Calculated properties

Q: What does r2SCAN on r2SCAN+rVV10 geometries give for a surface Ru atom (bonded to O and 9 Ru, and to Br of the adsorbate; 1.1 Å below the adsorbate-free surface's top heavy atom; one of 3 alike) beside reacted SiBr4 (split into Br2Si (on O and Ru) and 2 × Br (on Ru)) on Ru(0001) surface with a 1/4 ML p(2×2) oxygen adlayer in hcp hollow sites (coverage 0.99 × 10¹⁴ cm⁻²) (remark: other products may be lower)?
A: The Ru Bader charge (ground state) is 0.29 e and the Bader atomic charge q(Ru) in the core-hole final state, hole charge counted is -0.02 e.

Task: estimate the r2SCAN+rVV10 result for Ru adatom on a free-standing 1T-HfS₂ monolayer with a nearest-neighbour S divacancy across the layer, one vacancy in the top and one in the bottom face (as adsorbed).
Answer: Bader partial charge of ruthenium -1.09 e, m_Hirshfeld(Ru) 0.00 μB, net magnetic moment (spin) 0 μB and r_min(Ru–Hf) 2.48 Å

Task: estimate the r2SCAN on r2SCAN+rVV10 geometries result for a surface Ru atom (bonded to 6 Al and 4 Ru, and to C and Ga of the adsorbate; 0.2 Å above the adsorbate-free surface's top heavy atom) beside reacted GaMe3 (split into CH3Ga (on Ru), CH3 (on Ru) and CH3 (on Al and Ru)) on bare RuAl (110) substrate (coverage 1.00 × 10¹⁴ cm⁻²) (remark: other products may be lower).
Answer: Ru Bader charge (ground state) -1.49 e and Bader atomic charge q(Ru) in the core-hole final state, hole charge counted -1.40 e

Task: estimate the r2SCAN meta-GGA result for the ruthenium interstitial (Ruᵢ) in niobium(IV) carbide (NbC) in Fm3̄m.
Answer: partial charge on ruthenium from Bader analysis 0.06 e, Ru site moment, m(Ru) 0.0 μB, relaxation volume 23.5 Å^3, shortest ruthenium-carbon distance 1.99 Å and shortest ruthenium-niobium distance 2.20 Å

Task: estimate the r2SCAN meta-GGA result for amorphous Si₃N₄ with one added Ru atom (charge state q = +3, lowest-energy site per supercell, averaged over supercells) (remark: a learned potential made the glass; the guest binds to a flaw of the glass in some cells).
Answer: Bader partial charge of ruthenium 1.14 e and net magnetic moment (spin) 1 μB

Q: What does r2SCAN meta-GGA give for the ruthenium interstitial (Ruᵢ) in molybdenum monocarbide (MoC) in P6̄m2?
A: The partial charge on ruthenium from Bader analysis is -0.29 e, the Ru site moment, m(Ru) is 0.0 μB, the relaxation volume is 18.3 Å^3, the shortest ruthenium-carbon distance is 2.17 Å and the shortest ruthenium-molybdenum distance is 2.32 Å.

Q: What does r2SCAN on r2SCAN+rVV10 geometries give for a Ru atom (in O3Ru; bonded to 3 O, and to 2 Si of the surface) of reacted RuO4 (split into O2Ru (on Si) and 2 × O (on Si)) on H/Si(100)-(2×1) (1 ML, one H per dimer atom) (coverage 0.85 × 10¹⁴ cm⁻²) (remark: other products may be lower; less sure, as electrons probably drifted into a level that the hole pulls down)?
A: The Bader atomic charge q(Ru) in the core-hole final state, hole charge counted is 0.11 e and the number of electrons gained by the adsorbate on core-hole formation from Bader analysis, which overestimates the charge transfer is 0.85.